With DFT (PBEsol), we obtain for Zn incorporated on the Ag sublattice (ZnAg) (6-fold site) in triclinic BaAg2Bi2 in P-1 (1 out of 12) a density of states N(E) averaged over approximately E_F ± 0.4 eV of 0.276 states/eV per atom. With MS-B86bl, we obtain for the (001) facet of triclinic VGa2Al8 in P-1 (t_film = 13.9 Å) a density of states N(E) averaged over approximately E_F ± 0.2 eV of 0.535 states/eV per atom. With DFT (PBEsol), we obtain for monoclinic La3Co2Ge4 in C2/m a wavenumber of the lowest-lying optical phonon at the Brillouin zone centre (negative if imaginary) of 69.91 cm⁻¹. Calculations on rhombohedral MgZrO3 in R-3 with HSE06 hybrid DFT yield an average volume per atom of 11.6 Å^3/atom. With HSE06 hybrid DFT, we obtain for orthorhombic BaIrIn4 in Pmma a density of states N(E) averaged over approximately E_F ± 0.4 eV of 0.301 states/eV per atom. Calculations on a neutral W vacancy defect (VW) in cubic TaW2Mo in Fm-3m (32-atom host supercell) with DFT (PBEsol) yield a density of states N(E) averaged over approximately E_F ± 0.4 eV of 0.565 states/eV per atom. Calculations on the (010) facet of orthorhombic Cd3STe2 in Imm2 (t_film = 13.3 Å) with HISS+SOC (remark: doubtful: it includes the strain energy of another functional's geometry) yield a surface energy γ of 0.26 J/m2. With r2SCAN meta-GGA, we obtain for a neutral P antisite on the N site (PN) (site 3 of 4) in monoclinic CaP2N4 in Cc (28-atom host supercell) a theoretical maximum gap around the Fermi energy of 3.409 eV and a theoretical highest occupied to lowest unoccupied eigenvalue gap of 3.409 eV. With r2SCAN meta-GGA, we obtain for ZrIrSi in Pnma an average volume per atom of 16.0 Å^3/atom. Calculations on a neutral Mg vacancy defect (VMg) in tetragonal Mg2ZnGa9 in P4/mmm (24-atom supercell, referenced to the pure elements) with r2SCAN meta-GGA yield a defect formation enthalpy ΔH_f of 0.49 eV. Calculations on trigonal ordered PtS0.8Se0.6Te0.6 in P3m1 with SOGGA (remark: doubtful: the average over energy may be far from the value at the Fermi level itself, and can even change the other way) yield a density of states N(E) averaged over approximately E_F ± 0.4 eV of 0.299 states/eV per atom. With WC, we obtain for Ni9Hf4Ti5 in P31m a density of states N(E) averaged over approximately E_F ± 0.4 eV of 0.968 states/eV per atom, a spin polarization near the Fermi level of 8.28 % and a maximum spin magnetic moment on a single atom of 0.328 μB.